Relaxed structures from a DFT study of a Ge vacancy near the interface of HfO2 on Ge(001)

They can include metastable forms and reference structures, such as a clean host or a free molecule. Learned potentials proposed many of the starting structures, and made any amorphous part.

A periodic cell (Ge87H4Hf37O86, charge -2), relaxed in HSE06:
214
Lattice="11.3521 0 0 0 11.3521 0 -0.0988 -0.4446 27.7928" pbc="T T T"
Ge 0.323 2.468 0.481
Ge 8.148 5.532 0.509
Ge 5.855 7.95 0.501
Ge 11.059 8.782 0.472
Ge 2.636 0.084 0.585
Ge 5.055 3.249 0.66
Ge 3.255 5.021 0.68
Ge 8.768 11.299 0.667
Ge 9.779 7.034 1.699
Ge 7.049 9.799 1.718
Ge 4.18 6.901 1.948
Ge 4.16 1.389 1.95
Ge 1.413 4.101 1.965
Ge 6.896 4.112 2.019
Ge 1.272 9.93 1.962
Ge 10.057 1.401 2.07
Ge 11.234 5.613 3.178
Ge 5.617 11.225 3.21
Ge 8.444 2.753 3.346
Ge 2.733 8.42 3.258
Ge 8.432 8.42 3.265
Ge 2.72 2.671 3.468
Ge 5.596 5.595 3.469
Ge 11.316 11.263 3.524
Ge 7.023 1.268 4.701
Ge 9.849 4.229 4.719
Ge 1.299 6.991 4.672
Ge 4.179 9.834 4.687
Ge 4.153 4.139 4.814
Ge 7.024 7.055 4.786
Ge 9.81 9.809 4.779
Ge 1.349 1.318 4.934
Ge 2.7 5.583 6.143
Ge 5.604 2.693 6.154
Ge 11.229 2.795 6.21
Ge 8.438 5.623 6.178
Ge 11.252 8.385 6.153
Ge 5.576 8.451 6.181
Ge 2.789 11.199 6.221
Ge 8.394 11.242 6.179
Ge 4.202 1.289 7.608
Ge 9.806 1.328 7.596
Ge 1.312 4.204 7.622
Ge 7.008 4.157 7.561
Ge 4.104 7.016 7.562
Ge 9.834 7.02 7.631
Ge 1.31 9.79 7.603
Ge 6.987 9.861 7.631
Ge 5.531 5.57 8.945
Ge 11.234 -0.111 8.996
Ge 2.723 2.698 8.968
Ge 8.409 2.766 9.022
Ge 11.26 5.627 9.045
Ge 5.558 -0.124 9.072
Ge 2.7 8.38 9.052
Ge 8.444 8.485 9.051
Ge 6.919 7.044 10.338
Ge 1.373 1.231 10.406
Ge 6.998 1.328 10.431
Ge 4.134 4.123 10.379
Ge 9.873 4.17 10.437
Ge 1.21 7.076 10.547
Ge 4.028 9.883 10.471
Ge 9.924 9.821 10.557
Ge 8.388 5.68 11.708
Ge 11.294 2.637 11.797
Ge 5.52 2.695 11.826
Ge 2.622 5.479 11.759
Ge 5.468 8.415 11.801
Ge 8.5 0.005 11.861
Ge 2.399 10.978 12.008
Ge 0.157 8.695 12.193
Ge 3.975 1.238 13.098
Ge 7.115 4.102 13.058
Ge 6.919 9.95 13.087
Ge 4.006 6.865 13.167
Ge 9.815 7.063 13.194
Ge 1.241 4.12 13.283
Ge 9.993 1.285 13.412
Ge 5.757 5.616 14.328
O 2.892 7.585 14.311
Ge 8.999 3.281 14.387
Ge 10.664 5.115 14.396
Ge 5.424 -0.105 14.504
Ge 8.041 8.317 14.473
Ge 2.624 2.567 14.67
Ge 2.07 9.159 14.676
O 6.602 7.199 14.763
Ge 0.326 0.058 15.099
H 6.325 0.738 15.474
O 4.458 10.123 15.457
O 1.504 1.49 15.668
H 11.068 5.389 15.84
O 3.599 2.859 16.125
O 8.551 3.06 16.106
O 5.841 5.201 16.087
O 7.827 8.794 16.209
O 1.356 8.486 16.312
O 3.168 5.593 16.387
O 8.364 5.987 16.663
O 10.904 -0.072 16.755
Hf 6.477 7.168 16.883
O 4.662 7.967 17.245
Hf 7.512 4.19 17.338
Hf 2.146 6.929 17.386
O 2.335 10.703 17.427
O 8.342 0.387 17.505
O 4.508 0.733 17.498
Hf 4.324 9.965 17.488
Hf 2.588 1.387 17.603
O 5.841 3.045 17.563
Hf 4.111 4.346 17.57
O 0.377 5.941 17.848
O 10.197 8.548 17.782
Hf 6.468 1.142 18.004
Hf 8.376 9.757 18.037
Hf 0.55 9.868 18.045
O 6.294 10.302 17.965
O 2.279 3.354 18.135
Hf 9.76 6.632 18.128
Hf 9.982 1.341 18.438
O 5.898 5.701 18.422
O 7.762 7.699 18.546
O 0.693 1.183 18.702
O 8.075 2.56 18.78
O 10.531 3.448 18.852
O 8.419 5.114 18.941
O 2.895 5.645 18.918
O 1.929 8.304 18.895
O 10.044 10.67 19.098
Hf 0.932 4.334 19.197
O 4.15 9.902 19.599
O 3.089 1.179 19.771
O 5.945 0.911 19.905
O 4.391 3.747 19.921
O 1.059 10.341 19.946
Hf 6.924 6.418 19.958
O 7.782 10.122 20.022
O 10.184 6.599 20.086
Hf 8.988 3.687 20.355
O 9.834 1.486 20.556
O 6.085 8.133 20.555
Hf 1.339 0.933 20.692
Hf 2.577 9.123 20.703
Hf 5.85 10.235 20.69
O 1.303 2.983 20.752
Hf 3.475 5.404 20.84
Hf 4.591 2.054 20.916
O 1.17 5.502 20.941
Hf 9.421 10.559 21.106
O 7.934 5.268 21.269
O 3.424 7.326 21.331
O 5.439 5.755 21.47
O 10.404 3.853 21.817
Hf 10.993 6.862 21.868
O 9.555 8.709 21.925
O 2.112 10.831 22.039
O 7.993 2.931 22.062
O 0.945 8.382 22.059
O 4.256 9.552 22.075
O 10.981 -0.066 22.263
O 5.462 0.367 22.296
O 8.321 0.232 22.445
O 3.211 1.755 22.392
Hf 5.203 7.748 22.39
O 3.003 4.441 22.528
O 5.34 3.158 22.587
Hf 0.964 3.965 22.559
Hf 6.811 4.499 22.742
O 6.793 9.307 22.716
Hf 9.691 1.905 22.758
Hf 3.676 -0.086 23.336
O 9.547 6.504 23.307
O 6.816 6.757 23.323
O 0.383 2.107 23.353
Hf 0.658 9.918 23.381
O 0.624 5.765 23.474
Hf 8.402 8.246 23.641
Hf 6.795 -0.158 23.869
Hf 3.814 3.284 23.968
O 4.655 7.534 24.322
O 2.481 9.852 24.283
O 9.527 3.428 24.392
O 10.402 9.081 24.405
O 9.479 0.968 24.627
O 1.82 3.732 24.643
O 7.361 4.677 24.674
O 5.029 10.49 24.684
O 4.823 4.774 24.828
O 3.086 1.447 24.868
O 6.905 1.61 24.901
O 8.045 9.921 24.906
Hf 9.337 5.429 25.01
O 0.389 -0.144 25.091
Hf 1.101 1.756 25.22
Hf 6.094 6.335 25.276
Hf 1.42 5.735 25.423
O 8.141 7.069 25.44
Hf 3.664 8.86 25.584
Hf 9.824 10.598 25.602
O 2.207 7.508 25.677
Hf 8.49 2.347 25.761
O 10.962 5.746 26.107
O 11.034 2.388 26.627
O 5.224 7.83 26.658
O 8.618 4.138 26.922
O 2.47 4.928 26.93
O 8.605 0.535 26.996
H 5.401 2.406 27.035
H 0.29 7.951 26.963
O 3.304 9.979 27.207
O 1.517 0.926 27.557
O 6.693 6.077 27.568
O 9.88 9.722 27.582

A periodic cell (Ge87H4Hf37O86, charge -3, net moment 1 μB), relaxed in HSE06:
214
Lattice="11.3521 0 0 0 11.3521 0 -0.0988 -0.4446 27.7928" pbc="T T T"
Ge 0.371 2.4 0.506
Ge 8.175 5.493 0.535
Ge 5.88 7.915 0.489
Ge 11.133 8.728 0.518
Ge 2.672 0.009 0.639
Ge 3.298 4.982 0.612
Ge 5.121 3.213 0.66
Ge 8.833 11.241 0.702
Ge 9.842 6.984 1.722
Ge 7.107 9.749 1.728
Ge 1.486 4.062 1.946
Ge 4.226 6.853 1.943
Ge 4.23 1.345 1.95
Ge 1.338 9.866 2.033
Ge 10.116 1.361 2.103
Ge 6.954 4.064 2.052
Ge 11.328 5.575 3.191
Ge 5.704 11.2 3.223
Ge 2.819 8.372 3.305
Ge 8.507 8.386 3.283
Ge 8.523 2.721 3.385
Ge 2.815 2.66 3.467
Ge 5.666 5.573 3.482
Ge 0.046 11.244 3.567
Ge 7.11 1.232 4.734
Ge 9.953 4.202 4.745
Ge 1.397 6.941 4.711
Ge 4.276 9.815 4.713
Ge 4.243 4.114 4.84
Ge 7.114 7.024 4.812
Ge 9.897 9.775 4.804
Ge 1.461 1.308 4.952
Ge 5.715 2.682 6.182
Ge 0.006 2.789 6.24
Ge 2.821 5.566 6.195
Ge 8.561 5.609 6.212
Ge 0.009 8.362 6.176
Ge 5.676 8.434 6.204
Ge 8.497 11.213 6.212
Ge 2.917 11.213 6.258
Ge 9.926 1.318 7.603
Ge 7.119 4.152 7.587
Ge 4.235 7.008 7.614
Ge 1.442 9.773 7.608
Ge 4.344 1.294 7.675
Ge 1.449 4.183 7.679
Ge 9.979 6.998 7.679
Ge 7.098 9.825 7.664
Ge 0.013 -0.126 8.989
Ge 8.543 2.762 9.031
Ge 5.688 5.581 9.001
Ge 5.712 -0.14 9.131
Ge 2.928 2.761 9.055
Ge 0.092 5.642 9.115
Ge 2.832 8.401 9.091
Ge 8.539 8.425 9.08
Ge 1.484 1.264 10.363
Ge 10.002 4.175 10.435
Ge 7.176 1.322 10.476
Ge 4.249 4.278 10.52
Ge 7.013 7.076 10.454
Ge 4.293 9.762 10.537
Ge 9.992 9.843 10.515
Ge 1.511 6.994 10.642
Ge 0.145 2.722 11.768
Ge 5.72 2.77 11.804
Ge 8.527 5.654 11.755
Ge 2.773 -0.183 11.877
Ge 8.633 -0.032 11.95
Ge 0.128 8.548 12.029
Ge 5.42 8.157 12.086
Ge 3.182 5.88 12.172
Ge 4.173 1.395 13.119
Ge 6.985 9.915 13.093
Ge 7.297 4.084 13.179
Ge 1.482 4.241 13.154
Ge 10.233 1.321 13.332
Ge 9.935 7.038 13.266
Ge 1.776 9.651 13.651
Ge 5.727 5.673 14.308
Ge 10.927 5.122 14.394
Ge 5.565 0 14.475
Ge 9.283 3.265 14.476
Ge 8.208 8.358 14.513
Ge 2.72 2.69 14.63
O 6.929 7.074 14.751
Ge 0.486 0.181 14.975
Ge 3.836 7.494 15.394
O 4.471 10.353 15.398
H 6.364 0.909 15.462
O 1.66 1.497 15.633
O 3.758 3.37 15.844
H -0.022 5.394 15.834
O 6.038 5.145 16.109
O 8.992 2.866 16.257
O 8.184 8.648 16.328
O 3.183 6.024 16.413
O 2.669 8.508 16.414
O 10.86 -0.046 16.479
O 5.085 8.118 16.717
O 8.566 5.84 16.832
Hf 6.724 7.009 16.862
O 11.287 8.153 17.075
O 7.975 0.331 17.184
Hf 7.613 4.024 17.291
Hf 4.019 9.942 17.305
O 4.266 0.727 17.465
Hf 4.081 4.476 17.525
O 2.03 10.679 17.54
O 5.814 3.077 17.557
Hf 1.721 7.084 17.558
Hf 2.344 1.314 17.885
Hf 9.775 1.541 17.919
O 2.205 3.369 17.943
O 0.192 5.762 17.855
Hf 6.243 1.133 17.95
Hf 9.838 6.961 18.106
Hf 8.094 9.866 18.114
Hf 0.164 9.979 18.119
O 6.038 10.267 18.188
O 5.539 5.907 18.407
O 7.672 7.616 18.573
O 0.429 1.237 18.662
O 8.062 2.353 18.709
O 9.699 -0.244 18.837
O 10.364 3.468 18.791
O 2.693 5.672 18.833
O 7.853 4.827 19.047
O 9.816 8.846 18.969
Hf 0.842 4.282 19.127
O 1.598 8.365 19.05
O 3.877 9.795 19.45
O 4.196 3.772 19.825
O 5.703 0.973 19.851
O 2.789 1.135 19.88
Hf 6.724 6.364 19.947
O 10.033 6.286 19.96
O 7.674 10.215 20.106
O 0.448 10.381 20.108
Hf 9.013 3.813 20.407
O 5.985 8.165 20.544
Hf 5.628 10.229 20.456
O 1.195 3.005 20.715
Hf 2.374 9.144 20.75
O 10.101 1.665 20.845
Hf 3.32 5.464 20.775
Hf 0.817 0.985 20.873
Hf 4.384 2.094 20.883
O 1.177 5.514 20.868
Hf 9.553 10.243 20.876
O 7.844 5.354 21.337
O 3.311 7.386 21.292
O 5.301 5.769 21.466
O 10.4 4.419 21.758
Hf 10.799 6.659 21.8
O 9.416 8.481 21.855
O 8.029 2.961 22.048
O 0.788 8.279 22.008
O 4.159 9.587 21.963
O 1.927 10.843 22.038
O 5.377 0.329 22.242
O 10.786 -0.295 22.361
O 8.312 0.038 22.407
O 3.156 1.755 22.447
Hf 5.122 7.764 22.378
O 5.261 3.138 22.526
Hf 0.883 4 22.506
O 2.932 4.426 22.47
Hf 6.728 4.492 22.746
Hf 9.465 1.648 22.759
O 6.694 9.171 22.854
O 0.305 2.009 23.062
Hf 3.59 -0.123 23.291
O 6.703 6.679 23.338
O 9.487 6.431 23.378
Hf 0.596 9.74 23.398
O 0.65 5.815 23.46
Hf 8.346 8.176 23.673
Hf 6.728 -0.272 23.755
Hf 3.679 3.235 23.918
O 2.488 9.681 24.166
O 4.564 7.489 24.315
O 9.605 3.394 24.433
O 10.34 8.939 24.424
O 1.655 3.666 24.558
O 9.794 0.949 24.743
O 7.208 1.502 24.726
O 7.328 4.617 24.671
O 4.941 10.51 24.667
O 2.853 1.384 24.83
O 4.775 4.703 24.763
O 8.056 9.925 24.896
Hf 0.846 1.662 25.024
O 0.452 -0.349 25.125
Hf 9.277 5.372 25.052
Hf 6.021 6.271 25.251
Hf 1.37 5.702 25.392
O 8.053 7.026 25.456
Hf 3.614 8.813 25.581
Hf 9.839 10.478 25.627
O 2.15 7.472 25.74
Hf 8.643 2.276 25.802
O 10.936 5.712 26.118
O 11.037 2.309 26.663
O 5.207 7.767 26.652
O 2.522 4.845 26.847
O 8.621 4.091 26.941
O 8.643 0.452 27.022
H 5.512 2.369 27.047
H 0.4 7.911 27.024
O 3.306 9.927 27.222
O 6.709 6.024 27.607
O 9.934 9.646 27.619
O 1.487 0.787 27.668

A periodic cell (Ge88H4Hf37O86), relaxed in r2SCAN:
215
Lattice="11.3521 0 0 0 11.3521 0 -0.0988 -0.4446 27.7928" pbc="T T T"
Ge 0.356 2.412 0.49
Ge 8.18 5.494 0.534
Ge 5.881 7.92 0.495
Ge 11.142 8.732 0.479
Ge 2.664 0.019 0.635
Ge 5.132 3.208 0.638
Ge 3.3 4.975 0.598
Ge 8.825 11.251 0.69
Ge 9.851 6.993 1.692
Ge 7.105 9.758 1.715
Ge 4.227 1.354 1.933
Ge 1.479 4.069 1.93
Ge 4.212 6.859 1.927
Ge 6.951 4.064 2.039
Ge 1.329 9.868 2.013
Ge 10.105 1.369 2.088
Ge 11.32 5.58 3.167
Ge 5.695 11.205 3.2
Ge 2.808 8.378 3.284
Ge 8.51 8.39 3.253
Ge 2.805 2.662 3.442
Ge 8.513 2.72 3.369
Ge 5.655 5.574 3.455
Ge 0.033 11.244 3.538
Ge 7.098 1.232 4.712
Ge 9.942 4.204 4.721
Ge 1.385 6.945 4.683
Ge 4.269 9.822 4.689
Ge 4.233 4.114 4.809
Ge 7.109 7.026 4.772
Ge 9.889 9.778 4.778
Ge 1.448 1.308 4.918
Ge 5.702 2.685 6.147
Ge 0.001 8.365 6.141
Ge -0.009 2.781 6.206
Ge 2.806 5.563 6.153
Ge 8.537 5.609 6.175
Ge 5.678 8.439 6.167
Ge 2.9 11.215 6.222
Ge 8.49 11.216 6.181
Ge 4.324 1.303 7.63
Ge 9.911 1.317 7.574
Ge 7.108 4.142 7.553
Ge 1.432 4.185 7.631
Ge 4.228 7.002 7.553
Ge 9.957 7.001 7.625
Ge 1.425 9.782 7.569
Ge 7.094 9.83 7.63
Ge 5.665 5.579 8.944
Ge -0.002 -0.128 8.956
Ge 2.892 2.754 9.008
Ge 8.53 2.76 8.999
Ge 2.83 8.394 9.017
Ge 8.55 8.441 9.041
Ge 5.713 -0.113 9.072
Ge 0.029 5.608 9.05
Ge 1.442 1.284 10.325
Ge 7.154 1.337 10.442
Ge 9.979 4.159 10.421
Ge 7.086 6.989 10.365
Ge 4.247 9.804 10.434
Ge 4.281 4.22 10.451
Ge 1.41 7.044 10.507
Ge 9.976 9.864 10.498
Ge 2.797 -0.112 11.794
Ge 0.093 2.697 11.759
Ge 5.72 2.759 11.812
Ge 8.546 5.63 11.772
Ge 5.679 8.373 11.819
Ge 8.611 -0.007 11.916
Ge 2.806 5.6 11.902
Ge 0.032 8.478 11.999
Ge 4.177 1.389 13.117
Ge 7.305 4.055 13.183
Ge 7.091 9.896 13.166
Ge 1.377 4.138 13.261
Ge 4.247 6.988 13.319
Ge 9.928 6.99 13.331
Ge 10.151 1.35 13.352
Ge 1.476 9.928 13.442
Ge 5.513 -0.106 14.416
Ge 5.95 5.62 14.366
Ge 9.244 3.258 14.547
Ge 10.888 5.099 14.502
Ge 8.275 8.329 14.609
Ge 2.734 2.636 14.653
Ge 3.222 8.765 14.698
O 6.902 7.142 14.775
Ge 0.363 0.257 14.973
O 4.258 10.199 15.192
H 6.271 0.573 15.561
O 1.618 1.472 15.577
O 3.817 3.232 15.837
H -0.046 5.346 15.941
O 5.952 5.175 16.094
O 8.986 2.857 16.298
O 2.669 8.545 16.334
O 3.054 5.843 16.363
O 8.236 8.682 16.355
O 10.851 -0.112 16.465
O 8.543 5.85 16.793
Hf 6.588 7.08 16.936
O 5.199 8.365 16.881
O -0.043 8.118 17.032
O 7.99 0.357 17.226
Hf 7.605 4.047 17.327
O 4.32 0.662 17.411
O 5.836 3.076 17.521
Hf 4.007 4.524 17.482
Hf 1.793 7.007 17.458
Hf 4.076 9.934 17.523
O 2.063 10.686 17.552
O 0.219 5.743 17.812
Hf 2.378 1.312 17.95
O 2.202 3.361 17.935
Hf 6.279 1.163 18.034
Hf 9.781 1.542 18.03
Hf 9.846 6.934 18.091
Hf 0.221 9.908 18.115
Hf 8.114 9.865 18.168
O 6.081 10.341 18.308
O 5.517 5.927 18.398
O 0.453 1.24 18.647
O 7.667 7.629 18.585
O 9.74 -0.292 18.838
O 8.066 2.388 18.775
O 10.369 3.481 18.811
O 2.702 5.682 18.848
O 1.717 8.382 18.959
O 9.859 8.79 18.988
Hf 0.85 4.293 19.145
O 7.836 4.872 19.055
O 3.915 9.841 19.533
O 5.733 1.006 19.923
O 2.824 1.123 19.892
O 4.201 3.767 19.867
O 10.053 6.188 19.939
Hf 6.705 6.389 19.973
O 0.492 10.352 20.107
O 7.728 10.206 20.163
Hf 9.022 3.891 20.411
O 5.969 8.177 20.549
Hf 5.701 10.254 20.581
O 1.204 2.99 20.718
O 10.12 1.571 20.809
Hf 3.329 5.449 20.797
Hf 2.363 9.12 20.763
Hf 0.846 0.97 20.916
Hf 4.403 2.116 20.945
O 1.185 5.506 20.881
Hf 9.613 10.223 20.896
O 3.313 7.378 21.295
O 7.864 5.413 21.354
O 5.308 5.765 21.484
O 10.407 4.396 21.793
Hf 10.794 6.641 21.807
O 9.42 8.45 21.852
O 8.037 2.981 22.02
O 0.785 8.261 21.998
O 4.147 9.579 22.009
O 1.934 10.828 22.061
O 5.377 0.338 22.289
O 10.802 -0.333 22.392
O 8.311 0.047 22.44
Hf 5.106 7.765 22.399
O 3.136 1.757 22.471
Hf 0.897 3.987 22.522
O 2.946 4.432 22.507
O 5.272 3.144 22.584
Hf 9.466 1.65 22.734
Hf 6.749 4.497 22.752
O 6.684 9.2 22.809
O 0.311 1.982 23.042
Hf 3.582 -0.126 23.326
O 9.483 6.422 23.384
O 6.704 6.695 23.357
Hf 0.603 9.703 23.429
O 0.649 5.819 23.465
Hf 8.333 8.168 23.668
Hf 6.726 -0.262 23.8
Hf 3.677 3.237 23.969
O 2.486 9.672 24.197
O 4.546 7.47 24.329
O 9.611 3.4 24.422
O 10.331 8.917 24.435
O 1.635 3.654 24.57
O 9.778 0.948 24.726
O 7.175 1.517 24.746
O 7.326 4.608 24.677
O 4.941 10.489 24.699
O 4.752 4.701 24.841
O 2.844 1.37 24.862
O 8.038 9.902 24.907
Hf 0.834 1.652 25.022
O 0.445 -0.361 25.141
Hf 9.284 5.379 25.064
Hf 6.016 6.265 25.269
Hf 1.364 5.703 25.391
O 8.057 7.021 25.475
Hf 3.619 8.808 25.598
Hf 9.83 10.476 25.616
Hf 8.636 2.29 25.787
O 2.141 7.47 25.774
O 10.939 5.718 26.143
O 11.011 2.313 26.654
O 5.216 7.774 26.659
O 2.513 4.811 26.84
O 8.625 4.09 26.948
O 8.636 0.458 27.015
H 5.529 2.358 27.033
H 0.42 7.938 26.984
O 3.315 9.92 27.248
O 6.698 6.014 27.621
O 9.93 9.651 27.619
O 1.476 0.795 27.658
